Calculated properties

| Crystal | Space group | System | Theory | Coherence length without defects [nm] | Spread of the superconducting gap over the Fermi surface in r2SCAN, with any correction for spin-orbit coupling [%] | Product of λ and the phonons' mean square energy in r2SCAN, with any correction for spin-orbit coupling [meV²] |
|---|---|---|---|---|---|---|
| Nb8AuIn | Cmmm | spin-orbit: if heavy | Eliashberg theory (on r2SCAN's linear response, with PBEsol's spin-orbit correction) | 27 | 38 | 244 |
| Ta3Nb3Sn2 | R32 | spin-orbit: if heavy | Eliashberg theory (on r2SCAN's linear response, with PBEsol's spin-orbit correction) | 3 | 24 | 447 |